DFT results

Within r2SCAN meta-GGA, an Ag(Mn) center in τ-manganese aluminum (P4/mmm, tetragonal) (on 1 of 16 sublattice sites) is found to have an a-axis length of 2.724 Å, a unit-cell edge length c of 3.681 Å, a mean dopant–neighbour distance over the 12 closest atoms of 2.735 Å and a volume change per atom of 1.828 %.

A neutral C vacancy (site 3 of 5) in NbWSi3C5 (P3m1) (40-atom cell, from the pure elements) was studied in r2SCAN meta-GGA, where its E_f equals 3.58 eV.

Within HSE06 hybrid DFT, a Pb(Sr)× center in PbSe5Sr4 (I4/m, tetragonal) (calculated in a cell of 30 atoms) is found to have an average outward displacement of the defect's nearest neighbors of -0.004 Å and a maximum atomic displacement in the host lattice of 0.020 Å.

Within vdW-DF-cx, a (0001) thin film of La2Pt6Zn (approximately 12 Å thick, indexed in the ordered unit cell, with Ir on the outermost Pt sites) is found to have a density of states N(E) averaged over approximately E_F ± 0.2 eV of 1.009 states/eV per atom.

Within r2SCAN meta-GGA, an Al(Zn) center in Ag2Au3Zn2 (C2/m, monoclinic) (on 1 of 8 sublattice sites) is found to have an a-axis length of 8.969 Å, a unit-cell edge length b of 4.082 Å, a unit-cell edge length c of 6.424 Å, a mean dopant–neighbour distance over the 12 closest atoms of 2.847 Å and a volume change per atom of 0.201 %.

A sheet of GeI2 (P63mc) (2 layers) was studied in rev-vdW-DF2, where its ionization potential equals 5.84 eV.

Within HSEsol, the BrCs5H4 (010) surface (C2/m, monoclinic) (9.1 Å thick film) is found to have an electron affinity χ of 0.72 eV.

A neutral Ta-on-Zr antisite (site 1 of 2) in a sheet of Zr2TaSnSe8 (36-atom cell, from the pure elements) was studied in HSE06 hybrid DFT (remark: doubtful: it includes the strain energy of another functional's geometry), where its E_f equals 1.83 eV.